DFT results

Within r²SCAN, an O atom (bonded to 1 Ga and 2 Zn; 3.40 Å from the defect) at interstitial H (charge -1; as a hydroxyl; nearest metals Zn at 2.2 Å, Zn at 2.3 Å, Zn at 2.3 Å, Zn at 2.4 Å and Zn at 2.5 Å) in amorphous Ga-Zn mixed oxide with a molar Ga-to-Zn ratio of 1:5 (remark: such values missed their lab check; a learned potential made the glass; it may ionize in a larger cell; metals trap two of the electrons, and in HSE06 such forms are almost never as stable as charge +1) is found to have an oxygen-17 quadrupolar coupling C_Q of 4.25 MHz and a quadrupole asymmetry parameter η of 0.49. Within HSE06 on r2SCAN geometries, an O atom (bonded to 2 Ga and 1 Zn at 1.88 to 2.00 Å) in amorphous Ga-Zn oxide (Ga:Zn = 5:1) (defect-free, quenched sample 8) (remark: such values missed their lab check; a learned potential made the glass) is found to have an oxygen-17 quadrupolar coupling C_Q of 5.50 MHz. Within r²SCAN, an O atom (bonded to 2 Ga and 2 Zn; 3.01 Å from the defect) at an O vacancy holding two H (charge +2; as one H on metal and a hydroxyl; the missing O was bonded to 4 Zn; nearest metals Zn at 1.8 Å, Zn at 1.9 Å, Zn at 2.1 Å, Zn at 2.4 Å and Zn at 3.4 Å) in amorphous Ga-Zn mixed oxide with a molar Ga-to-Zn ratio of 1:2 (remark: such values missed their lab check; a learned potential made the glass) is found to have an oxygen-17 quadrupolar coupling C_Q of -3.73 MHz and a quadrupole asymmetry parameter η of 0.49. An O atom (bonded to 1 Ga and 2 Zn; 3.67 Å from the defect) at an O vacancy (charge 0; the missing O was bonded to 4 Zn; nearest metals Zn at 1.8 Å, Zn at 1.8 Å, Zn at 1.9 Å, Zn at 3.0 Å and Ga at 3.3 Å) in amorphous Ga-Zn mixed oxide with a molar Ga-to-Zn ratio of 1:1 was studied in r²SCAN (remark: such values missed their lab check; a learned potential made the glass), where its oxygen-17 quadrupolar coupling C_Q equals 5.06 MHz and its quadrupole asymmetry parameter η equals 0.31. An O atom (bonded to 2 In and 1 Ga; 2.57 Å from the defect) at an O vacancy holding one H (charge +1; as H on metal; the missing O was bonded to 4 In; nearest metals In at 2.1 Å, In at 2.1 Å, In at 2.4 Å, In at 2.5 Å and Ga at 3.4 Å) in amorphous In-Ga mixed oxide with a molar In-to-Ga ratio of 2:1 was studied in HSE06 on r2SCAN geometries (remark: such values missed their lab check; a learned potential made the glass), where its oxygen-17 quadrupolar coupling C_Q equals 4.16 MHz. Within r²SCAN, an O atom (bonded to 1 In and 2 Ga; 2.73 Å from the defect) at interstitial H (charge -1; as H on metal; nearest metals Ga at 1.6 Å, In at 2.1 Å, Ga at 2.8 Å, Ga at 2.8 Å and Ga at 2.8 Å) in amorphous In-Ga mixed oxide with a molar In-to-Ga ratio of 1:2 (remark: such values missed their lab check; a learned potential made the glass; usually not the lowest form at this charge) is found to have an oxygen-17 quadrupolar coupling C_Q of 3.10 MHz and a quadrupole asymmetry parameter η of 0.80. Within r²SCAN, an O atom (bonded to 1 In and 2 Ga; 2.58 Å from the defect) at an O vacancy holding two H (charge +2; as one H on metal and a hydroxyl; the missing O was bonded to 3 Ga; nearest metals Ga at 1.9 Å, Ga at 2.0 Å, Ga at 2.4 Å, In at 3.3 Å and Ga at 3.3 Å) in amorphous In-Ga mixed oxide with a molar In-to-Ga ratio of 1:1 (remark: such values missed their lab check; a learned potential made the glass) is found to have an oxygen-17 quadrupolar coupling C_Q of 5.91 MHz and a quadrupole asymmetry parameter η of 0.41. Within r²SCAN, an O atom (bonded to 2 In and 1 Ga at 1.85 to 2.24 Å) in amorphous In-Ga-Zn-O (In:Ga:Zn = 10:1:1) (pristine structure from quench run 5) (remark: such values missed their lab check; a learned potential made the glass) is found to have an oxygen-17 quadrupolar coupling C_Q of -2.93 MHz and a quadrupole asymmetry parameter η of 0.81.